DFT results

Al1 Cu2 In1 O4 [C2/m, monoclinic] | HSE06 | theoretical bandgap energy: 2.4 eV
Ba3 O1 S2 [P-3m1, trigonal] | SevenNet-0 (machine-learned potential) | C44: 29.52 GPa | νH: 0.317 | polycrystalline longitudinal sound velocity: 4.081 km s⁻¹ | S-wave velocity of the polycrystalline material: 2.111 km s⁻¹ | elastic Debye temperature θD: 228.4 K